{"compound": "Ta2WVTe8", "space_group": "#156", "system": "ε_biax = +1.6% in the (0001) plane, all other strains zero", "method": "rev-vdW-DF2", "remark": "doubtful", "D(E) averaged from about 0.4 eV below to about 0.4 eV above EF [states/eV per atom]": 0.551, "strain-induced change in total energy [meV/atom]": 5.386}
{"compound": "β-gallium(III) selenide", "space_group": "#9", "system": "[100]–[010] shear strain: +1.8%", "measured": "unstrained Ga2Se3 (β, Cc): band gap = 2.04 eV (77 K, indirect, electroabsorption)", "method": "GLLB-SC", "calculated band-gap energy [eV]": 2.2}
{"compound": "CdI3", "space_group": "#5", "system": "under biaxial strain of +2.4% in the (100) plane", "method": "mBEEF", "remark": "doubtful", "CBM effective mass [m_0]": 1.60}
{"compound": "ZrAu6Al", "space_group": "#123", "method": "EAM (force field)", "remark": "doubtful: it relaxed to a cell whose proportions differ from the given one's by over 8%", "Hill shear modulus [GPa]": 18.51, "Young's modulus (Voigt–Reuss–Hill average) [GPa]": 52.91, "C11 [GPa]": 134.2, "C12 [GPa]": 118.1, "C13 [GPa]": 120.9, "C33 [GPa]": 141.2}
{"compound": "Pd3NiSn2Sb6", "space_group": "#148", "system": "constrained to the Pd3AuSn2Sb6 lattice", "method": "r2SCAN", "D(E) averaged from about 0.4 eV below to about 0.4 eV above EF [states/eV per atom]": 0.423}
{"compound": "L12 PtNi3", "system": "+3% strain applied along the [110] axis", "method": "optPBE-vdW", "D(E) averaged from about 0.2 eV below to about 0.2 eV above EF [states/eV per atom]": 1.683, "mean Fermi velocity ⟨vF⟩ [10⁵ m/s]": 2.399, "DOS spin polarization near EF [%]": -66.80, "maximum site-projected spin moment [Bohr magnetons]": 0.712, "strain-induced change in total energy [meV/atom]": 6.871, "uniaxial stress (tension positive) [GPa]": 5.574}
{"compound": "La3ScBiSb3", "space_group": "#38", "system": "constrained to the La3YBiSb3 lattice", "method": "PBEsol", "D(E) averaged from about 0.2 eV below to about 0.2 eV above EF [states/eV per atom]": 0.163}
{"compound": "Cd3ZnTe4", "space_group": "#160", "method": "Stillinger-Weber (force field)", "lowest q = 0 optical phonon frequency ν_opt (minus sign if imaginary) [cm-1]": 34.43}
{"compound": "FePb", "space_group": "#191", "system": "120° spin configuration", "method": "WC", "net magnetic moment μ [μB/atom]": 0.0}
{"compound": "Cd3Be2Se4Te", "space_group": "#44", "method": "PBE0-1/3", "V/N [A^3/atom]": 24}
{"compound": "SnMoSe4", "space_group": "Cm", "system": "at 8 GPa", "method": "rev-vdW-DF2", "D(E) averaged from about 0.2 eV below to about 0.2 eV above EF [states/eV per atom]": 0.361}
{"compound": "Cd5Zn2Se7", "space_group": "#160", "method": "PBEsol", "E_f [eV per atom]": -0.6}
{"compound": "Li2C2N2SeS", "space_group": "#6", "method": "r2SCAN", "remark": "doubtful: it includes the strain energy of another functional's geometry", "E_f [eV per atom]": -0.4}
{"compound": "CCl2F3I", "space_group": "#64", "system": "+1.2% strain applied along the [001] axis", "method": "r²SCAN+D3(BJ)-ATM", "V/N [A^3/atom]": 21}
{"compound": "Hg2BiSbO6", "space_group": "#148", "method": "PBEsol", "E_f [eV per atom]": -1.0}
{"compound": "FeAlSn", "space_group": "#107", "method": "LAK", "remark": "doubtful: the run may have ended in a false, metastable or unconverged electronic or spin state", "net magnetic moment μ [μB/atom]": 0.4}